First-principles data

formula & case & method & remark & min E_seg vs. interstitial solute in bulk Mo (E_seg < 0: segregation favored) [eV] \\
\hline
C at the Σ3 (110) twist grain boundary in bcc Mo & one solute atom per 0.84 nm² & RPBE & the same calculation in r2SCAN missed its lab check & -1.17 \\